How well do first-principles methods describe MgNiSiO4 (Pnma)?

Static dielectric constant: calculated: r2SCAN+U and HSE06 6.99; r2SCAN+U, with HSE06's ε∞ 7 | lab: 6.61 (olivine, ceramic, microwave frequency, 91.1% dense, Hakki-Coleman resonator)